Calculated properties

Task: estimate the HSE06 on r²SCAN geometries result for a Zn atom (bonded to 4 O; 3.40 Å from the defect) at an O vacancy (charge 0; the missing O was bonded to 3 In; nearest metals In at 1.7 Å, In at 1.9 Å, In at 2.0 Å, Zn at 3.1 Å and Zn at 3.4 Å) in a-InGaZnO₄ at a low density of 4.75 g/cm³ (remark: such values missed their lab check; a learned potential made the glass).
Answer: zinc-67 quadrupolar coupling C_Q -42.5 MHz